First-principles data

LAK gives Co3S4 (Fd-3m) a calculated energy gap of 0.96 eV.